* NbAuAl in I4mm, (110) surface, 8.4 Å film: r2SCAN+SOC γ_surf 1.6 J m⁻²
* Cu6Zn in R-3, no. 148, (10-11) face, thickness t = 4.2 Å: vdW-DF3-opt2 (remark: doubtful: it includes the strain energy of another functional's geometry) γ_surf 1.9 J m⁻²